DFT results

r²SCAN predicts that AgNb3S6 (space group P63/mcm) has a nearest-neighbour Nb–S distance of 2.47 Å and a nearest-neighbour Ag–S distance of 2.68 Å.
r²SCAN gives monoclinic Ni2YTe3 (space group P21/m, No. 11) a nearest-neighbour Ni–Te distance of 2.48 Å and a nearest-neighbour Y–Ni distance of 2.98 Å.
r²SCAN+U gives rhombohedral NpCa3O6 (space group R-3, No. 148) a nearest-neighbour Np–O distance of 2.07 Å and a nearest-neighbour Ca–O distance of 2.30 Å.
r²SCAN gives trigonal NbTa4Hf (space group P-3m1, No. 164) a smallest tantalum–tantalum separation d_min of 2.88 Å and a nearest-neighbour Hf–Nb distance of 2.89 Å.
r²SCAN predicts that YRh4Ag (space group F-43m) has a smallest rhodium–rhodium separation d_min of 2.59 Å, a nearest-neighbour Rh–Ag distance of 3.05 Å and a nearest-neighbour Y–Rh distance of 3.06 Å.
r²SCAN gives orthorhombic Ti3Nd2O8Cl2 (space group Pbcn, No. 60) a nearest-neighbour Ti–O distance of 1.78 Å, a nearest-neighbour Nd–O distance of 2.33 Å and a nearest-neighbour Nd–Cl distance of 2.83 Å.
r²SCAN predicts that tetragonal BiAlPt2Hf2 (space group I-42d, No. 122) has a nearest-neighbour Hf–Pt distance of 2.63 Å, a nearest-neighbour Pt–Al distance of 2.67 Å and a nearest-neighbour Pt–Bi distance of 2.82 Å.
r²SCAN gives orthorhombic ReHo2B6 (space group Pbam, No. 55) a smallest boron–boron separation d_min of 1.73 Å, a nearest-neighbour Re–B distance of 2.35 Å and a nearest-neighbour Ho–B distance of 2.59 Å.
r²SCAN predicts that hexagonal Nb2MgC (space group P63/mmc, No. 194) has a nearest-neighbour Nb–C distance of 2.18 Å and a nearest-neighbour Mg–Nb distance of 3.12 Å.
r²SCAN+U gives monoclinic Mo2Fe2MgO8Cl2 (space group C2/m, No. 12) a nearest-neighbour Mo–O distance of 1.74 Å, a nearest-neighbour Fe–O distance of 2.01 Å, a nearest-neighbour Mg–O distance of 2.06 Å and a nearest-neighbour Mg–Cl distance of 2.51 Å.
r²SCAN gives trigonal MnZr2 (space group P-3m1, No. 164) a nearest-neighbour Zr–Mn distance of 2.90 Å.
r²SCAN gives hexagonal CsGe3TaO9 (space group P-6c2, No. 188) a nearest-neighbour Ge–O distance of 1.73 Å, a nearest-neighbour Ta–O distance of 1.97 Å and a nearest-neighbour Cs–O distance of 3.10 Å.
r²SCAN predicts that Sr2Zr2Sb2OF2 (space group I4/mmm) has a nearest-neighbour Zr–O distance of 2.18 Å, a nearest-neighbour Sr–F distance of 2.52 Å and a nearest-neighbour Zr–Sb distance of 3.03 Å.
r²SCAN+rVV10 gives La2YSe4 (space group Cmcm) a nearest-neighbour Y–Se distance of 2.88 Å and a nearest-neighbour La–Se distance of 2.94 Å.
r²SCAN+rVV10 gives trigonal ZrUBaS6 (space group P-31c, No. 163) a nearest-neighbour U–S distance of 2.54 Å, a nearest-neighbour Zr–S distance of 2.55 Å and a nearest-neighbour Ba–S distance of 3.14 Å.
r²SCAN+rVV10 predicts that orthorhombic K4H3Cl (space group Cmmm, No. 65) has a nearest-neighbour K–H distance of 2.81 Å and a nearest-neighbour K–Cl distance of 3.02 Å.
r²SCAN gives trigonal Hf2PbBa3O9 (space group P-3m1, No. 164) a nearest-neighbour Hf–O distance of 2.07 Å, a nearest-neighbour Pb–O distance of 2.16 Å and a nearest-neighbour Ba–O distance of 2.97 Å.
r²SCAN predicts that triclinic IrAs3O9 (space group P-1, No. 2) has a nearest-neighbour As–O distance of 1.66 Å and a nearest-neighbour Ir–O distance of 2.03 Å.
r²SCAN+rVV10 predicts that BaLa2Sb2 (space group P4/mbm) has a nearest-neighbour La–Sb distance of 3.37 Å and a nearest-neighbour Ba–Sb distance of 3.43 Å.
r²SCAN predicts that hexagonal Ru12Zr2P7 (space group P-6, No. 174) has a nearest-neighbour Ru–P distance of 2.22 Å and a nearest-neighbour Zr–P distance of 2.90 Å.
r²SCAN predicts that monoclinic PuCoPb2O8 (space group P2/m, No. 10) has a nearest-neighbour Co–O distance of 1.94 Å, a nearest-neighbour Pu–O distance of 2.12 Å and a nearest-neighbour Pb–O distance of 2.14 Å.
r²SCAN+U gives monoclinic MnZnF4 (space group Cc, No. 9) a nearest-neighbour Zn–F distance of 1.94 Å and a nearest-neighbour Mn–F distance of 2.08 Å.
r²SCAN gives Sr3Ag2Sn7 (space group P2/m) a nearest-neighbour Ag–Sn distance of 2.69 Å and a nearest-neighbour Sr–Sn distance of 3.38 Å.
r²SCAN gives orthorhombic AlW5V6 (space group Cmmm, No. 65) a nearest-neighbour V–W distance of 2.62 Å and a nearest-neighbour V–Al distance of 2.68 Å.
r²SCAN+U gives ErMnO3 (space group Pnma) a nearest-neighbour Mn–O distance of 1.91 Å and a nearest-neighbour Er–O distance of 2.21 Å.
r²SCAN predicts that rhombohedral Ga2Pt7Ca3 (space group R-3m, No. 166) has a nearest-neighbour Pt–Ga distance of 2.52 Å, a smallest platinum–platinum separation d_min of 2.72 Å, a nearest-neighbour Ca–Pt distance of 3.16 Å and a nearest-neighbour Ca–Ga distance of 3.19 Å.
r²SCAN gives trigonal NpCrSrO6 (space group P-31c, No. 163) a nearest-neighbour Cr–O distance of 1.92 Å, a nearest-neighbour Np–O distance of 2.07 Å and a nearest-neighbour Sr–O distance of 2.54 Å.
r²SCAN gives hexagonal SnIn4Mg (space group P-6m2, No. 187) a nearest-neighbour Mg–In distance of 3.13 Å, a smallest indium–indium separation d_min of 3.30 Å and a smallest tin–tin separation d_min of 3.35 Å.
r²SCAN+rVV10 gives tetragonal FeCaC (space group P4/nmm, No. 129) a nearest-neighbour Fe–C distance of 1.93 Å and a nearest-neighbour Ca–C distance of 2.87 Å.
r²SCAN predicts that orthorhombic GaAu3Ba4 (space group Pmm2, No. 25) has a nearest-neighbour Au–Ga distance of 2.81 Å, a smallest gold–gold separation d_min of 3.04 Å, a nearest-neighbour Ba–Au distance of 3.33 Å and a nearest-neighbour Ba–Ga distance of 3.35 Å.
r²SCAN gives cubic AuCu2Ti (space group Fm-3m, No. 225) a nearest-neighbour Cu–Au distance of 2.62 Å and a nearest-neighbour Ti–Cu distance of 2.62 Å.
r²SCAN+U predicts that triclinic Cu3Cr4P6O24 (space group P-1, No. 2) has a nearest-neighbour P–O distance of 1.49 Å, a nearest-neighbour Cr–O distance of 1.89 Å and a nearest-neighbour Cu–O distance of 1.90 Å.